| Crystal | Space group | Functional | Mean nearest-neighbour (NN) distance of barium for a coordination number of 8 [Å] |
|---|---|---|---|
| orthorhombic Ba3CaRu4O12 | Amm2 | PBEsol | 2.735 |